Computed values

crystal & space group & case & theory & work of adhesion to Ag(111) (r2SCAN+rVV10) [J m⁻²] & wetting ratio with the silver (111) surface calculated using r2SCAN with the rVV10 van der Waals correction \\
\hline
La4Au2O9 & P-421c & partner: Ag(111) & r²SCAN+rVV10 & 0.91 & 0.39 \\